## LiSb3S8 (#14), at 3 GPa
PBEsol results
atomic volume: 20.4 Å³ per atom

## AlMn2P2 (#65)
LDA results
remark: doubtful: it includes the strain energy of another functional's geometry
heat of formation: 0.01 eV/atom